Q: What does transition-state theory on r²SCAN+rVV10 give for the reaction SiH4(g) → SiH3* + H* (dissociative adsorption) at the two atoms of one dimer (bare Ge and bare Ge) on Si0.5Ge0.5 (001) 2x1, clean, fully strained to Si, in-plane strain −2.0% (2.36 nm² cell) (remark: this method missed its lab check on barriers; one random arrangement of the alloy)?
A: The log10 of the gas-surface reaction rate in s⁻¹ per free site at a reactant gas pressure of 1 Torr and 400 °C is 0.9, the log10 of the gas-surface reaction rate in s⁻¹ per free site at a reactant gas pressure of 1 Torr and 600 °C is 1.4, the log10 of the gas-surface reaction rate in s⁻¹ per free site at a reactant gas pressure of 1 Torr and 800 °C is 1.9, the log10 of the gas-surface reaction rate in s⁻¹ per free site at a reactant gas pressure of 1 Torr and 1000 °C is 2.2, the log₁₀ of the first-order rate constant for reaction from the adsorbed state, in s⁻¹, at 400 °C is 7.6 and the log₁₀ of the first-order rate constant for reaction from the adsorbed state, in s⁻¹, at 600 °C is 8.6.

Q: What does transition-state theory on RPBE//r²SCAN+rVV10 give for the etch step (*O)3Si(OH) + HF(g) → (*O)3SiF + H2O(g) (HF replacing OH) on α-quartz SiO2(10-10) with 7.6 vicinal silanols per nm² (1.31 nm² cell) (remark: r2SCAN+rVV10 missed its lab check on barriers)?
A: The log₁₀[r(1 Torr, 25 °C)/s⁻¹] for reaction from the gas phase (r per free site) is -16.4, the log₁₀[r(1 Torr, 250 °C)/s⁻¹] for reaction from the gas phase (r per free site) is -8.4, the log₁₀[r(1 Torr, 600 °C)/s⁻¹] for reaction from the gas phase (r per free site) is -4.2, the base-10 logarithm of the first-order rate constant in s⁻¹ for reaction of the adsorbed reactant at 25 °C is -10.8, the base-10 logarithm of the first-order rate constant in s⁻¹ for reaction of the adsorbed reactant at 250 °C is -0.9 and the base-10 logarithm of the first-order rate constant in s⁻¹ for reaction of the adsorbed reactant at 600 °C is 4.4.

Q: What does transition-state theory on HSE06-D3(BJ)//r²SCAN+rVV10 give for the etch step (*Ge)2(*GeBr)GeBr + HBr(g) → (*Ge)2GeBr2 + *GeHBr (HBr breaking the Ge-Ge dimer bond) on Ge(100)-(2×1), with one Br on each dimer atom (1.28 nm² cell) (remark: r2SCAN+rVV10 missed its lab check on barriers)?
A: The log₁₀[r(1 Torr, 25 °C)/s⁻¹] for reaction from the gas phase (r per free site) is -24.3, the log₁₀[r(1 Torr, 250 °C)/s⁻¹] for reaction from the gas phase (r per free site) is -12.7, the log₁₀[r(1 Torr, 600 °C)/s⁻¹] for reaction from the gas phase (r per free site) is -6.3, the base-10 logarithm of the first-order rate constant in s⁻¹ for reaction of the adsorbed reactant at 25 °C is -19.2 and the base-10 logarithm of the first-order rate constant in s⁻¹ for reaction of the adsorbed reactant at 250 °C is -6.2.

Task: estimate the transition-state theory on ωB97M-V//r²SCAN+rVV10 with a CCSD(T) cluster correction result for the etch step (*Si)2SiCl2 + HCl(g) → (*Si)SiCl3 + *SiH (HCl breaking the Si-Si back bond; once the site has reacted with 1 HCl) on Si(111), with one Cl on each top Si atom (1.15 nm² cell) (remark: r2SCAN+rVV10 missed its lab check on barriers; includes the strain of a crowded layer).
Answer: log10 of the rate of passing over the activation barrier in s⁻¹ per available site, gas reactant at 1 Torr, 25 °C -46.2, log10 of the rate of passing over the activation barrier in s⁻¹ per available site, gas reactant at 1 Torr, 250 °C -25.1, log10 of the rate of passing over the activation barrier in s⁻¹ per available site, gas reactant at 1 Torr, 600 °C -13.7 and log10 of the first-order rate constant in s⁻¹ for reaction of the adsorbed reactant at 25 °C -39.8